We ran r²SCAN on Cu3PtLa2 (Pmm2) and found that its G is 15.0 GPa, its tensile modulus is 42.6 GPa, its Poisson coefficient is 0.41, its mass per unit volume is 8.68 g/cc, its bulk modulus under hydrostatic loading is 80.8 GPa and its universal elastic anisotropy (AU) is 1.4. When Ru2Sc5 (C2/c) is calculated with r²SCAN, the G is 26.3 GPa, the tensile modulus is 71.2 GPa, the Poisson coefficient is 0.35, the mass per unit volume is 4.86 g/cc, the bulk modulus under hydrostatic loading is 79.0 GPa and the universal elastic anisotropy (AU) is 1.1. We ran r2SCAN+rVV10 on BiLa2CaN (P4/mmm) and found that its G is 39.8 GPa, its tensile modulus is 101 GPa, its Poisson coefficient is 0.26, its mass per unit volume is 7.04 g/cc, its bulk modulus under hydrostatic loading is 70.8 GPa and its universal elastic anisotropy (AU) is 0.29. When Ga2AlTe3 (C2/m) is calculated with r2SCAN+rVV10, the G is 13.6 GPa, the tensile modulus is 34.0 GPa, the Poisson coefficient is 0.25, the mass per unit volume is 4.92 g/cc, the bulk modulus under hydrostatic loading is 18.9 GPa and the universal elastic anisotropy (AU) is 2.8. We ran r²SCAN on YCuZnSi2 (I-4m2) and found that its G is 55.4 GPa, its tensile modulus is 142 GPa, its Poisson coefficient is 0.28, its mass per unit volume is 5.59 g/cc, its bulk modulus under hydrostatic loading is 109 GPa and its universal elastic anisotropy (AU) is 0.12. We ran r²SCAN on zinc(II) sulfide (ZnS) (P3m1) and found that its G is 35.6 GPa, its tensile modulus is 92.8 GPa, its Poisson coefficient is 0.30, its mass per unit volume is 4.13 g/cc, its bulk modulus under hydrostatic loading is 78.4 GPa and its universal elastic anisotropy (AU) is 0.26. Experiment gives ZnS (4-coordinated) a bulk modulus of 75 GPa. Experiment gives ZnS (phase not stated) a Young's modulus of 74.5 GPa, a Poisson's ratio of 0.29 and a density of 4.088 g/cm³ (single crystal, 300 K). Experiment gives ZnS (sphalerite, F-43m) a shear modulus of 31.5 GPa (298 K, isotropic average). When Sn4Zn2Ba3 (C2/m) is calculated with r²SCAN, the G is 28.4 GPa, the tensile modulus is 68.5 GPa, the Poisson coefficient is 0.21, the mass per unit volume is 5.71 g/cc, the bulk modulus under hydrostatic loading is 37.9 GPa and the universal elastic anisotropy (AU) is 0.23. When DyLi3Sb2 (P-3m1) is calculated with r²SCAN, the G is 37.1 GPa, the tensile modulus is 88.3 GPa, the Poisson coefficient is 0.19, the mass per unit volume is 5.57 g/cc, the bulk modulus under hydrostatic loading is 47.2 GPa and the universal elastic anisotropy (AU) is 0.81.